| crystal | system | theory | remark | In 3d binding energy relative to the average for indium in the defect-free film [eV] |
|---|---|---|---|---|
| amorphous In-Ga-Zn oxide (In:Ga:Zn = 4:1:1) | In atom (with a share of the trapped electrons; neighbours O at 2.12 and 2.16 Å; H at 1.82 Å; nearest metal In at 2.86 Å; 1.44 Å from the defect) at an O vacancy holding one H (charge -1; as H on metal; the missing O was bonded to 3 In; nearest metals In at 1.4 Å, In at 2.2 Å, In at 2.6 Å, In at 3.6 Å and Ga at 3.8 Å) | HSE06 ΔSCF on r2SCAN geometries | not checked against measurements; a learned potential made the glass; metals trap two of the electrons, and in HSE06 such forms are almost never as stable as charge +1; includes a lasting rearrangement of the glass; without the cell's charged background, about 0.2 eV higher per unit of positive charge | 0.15 |
| amorphous In-Zn oxide (In:Zn = 5:1) | In atom (neighbours O at 2.12, 2.13, 2.14, 2.15, 2.18 and 2.29 Å; nearest metal Zn at 3.09 Å), defect-free, quenched sample 4 | r2SCAN ΔSCF | not checked against measurements; a learned potential made the glass | -0.43 |